Simulation summary

YCu3P2 in P-3m1 / rev-vdW-DF2 / density of states within about 0.2 eV of the Fermi level 0.081 states/eV per atom
Al2B2N3As in R3m, no. 160, at the lattice parameters of Ga2B2N3As / TASK / density of states within about 0.2 eV of the Fermi level 0.043 states/eV per atom
Ru9Ir in P-6m2, no. 187 / DFT-r2SCAN / density of states within about 0.2 eV of the Fermi level 0.790 states/eV per atom
Sc3Ir2Ag3 in P-62m, no. 189 / DFT-PBEsol / density of states within about 0.2 eV of the Fermi level 0.469 states/eV per atom / shear modulus (Hill average) 46.67 GPa / Young's modulus (Hill average) 123.9 GPa / elastic constant C11 192.4 GPa / elastic constant C12 96.27 GPa / elastic constant C13 90.47 GPa
Ag3Cu4 in I4/mmm, no. 139, (001) plane strained biaxially by -1% / DFT-r2SCAN / density of states within about 0.2 eV of the Fermi level 0.288 states/eV per atom / energy relative to the unstrained cell 0.624 meV/atom / mean in-plane stress, positive in tension -0.337 GPa
TiSi in Cmmm, +0.5% uniaxial strain along [001] / WC / density of states within about 0.2 eV of the Fermi level 0.548 states/eV per atom / mean Fermi velocity 4.277 10⁵ m/s
Ru4Pt3 in Imm2, no. 44 / vdW-DF-cx / density of states within about 0.2 eV of the Fermi level 1.073 states/eV per atom
IrMoO5 in Amm2, no. 38, external pressure of 2 GPa / DFT-PBEsol / density of states within about 0.2 eV of the Fermi level 0.262 states/eV per atom
La4Ru4AlGa in C2, no. 5, under biaxial strain of +2.4% in the (100) plane, other dimensions fixed / AM05 / density of states within about 0.2 eV of the Fermi level 0.526 states/eV per atom
CoPd4Zn in P4/mmm, no. 123 / PBEsol+SOC / density of states within about 0.2 eV of the Fermi level 0.789 states/eV per atom / largest spin moment on one atom 2.026 μB / largest orbital moment on one atom, in size 0.104 μB
MgV2B6 in P6/mmm, no. 191 / DFT-HSE06 / density of states within about 0.2 eV of the Fermi level 0.196 states/eV per atom
PtW2Te3Se3 in R3, no. 146 / r2SCAN+rVV10 / density of states within about 0.2 eV of the Fermi level 0.678 states/eV per atom
ZnGaSnSb3 in Imm2, no. 44 / BEEF-vdW / density of states within about 0.2 eV of the Fermi level 0.072 states/eV per atom
Hf4N3 in R-3m, no. 166 / LAK / density of states within about 0.2 eV of the Fermi level 0.279 states/eV per atom
Au3TaTe4 in P-42m, no. 111, under biaxial strain of +2% in the (001) plane, other dimensions fixed / DFT-PBEsol / density of states within about 0.2 eV of the Fermi level 0.122 states/eV per atom / energy relative to the unstrained cell 4.604 meV/atom / mean in-plane stress, positive in tension 1.273 GPa
CaAg2GeO4 in I222, on the lattice of SrAg2GeO4 / DFT-PBEsol / density of states within about 0.2 eV of the Fermi level 0.052 states/eV per atom